DFT results

Ge(100)-(2×1), with one H on each dimer atom, after adsorbing 3.1 O per nm², 1.28 nm² cell by r2SCAN+rVV10 (remark: a rebuilt layer, which a real surface needn't reach; from a provisional projection) => mean O-H ICOHP (added O bonded to 1 Ge and 1 H) -9.11 eV, mean O-H bond order ICOBI (added O bonded to 1 Ge and 1 H) 0.80, mean O-Ge ICOHP (added O bonded to 1 Ge and 1 H) -7.18 eV, mean O-Ge bond order ICOBI (added O bonded to 1 Ge and 1 H) 0.81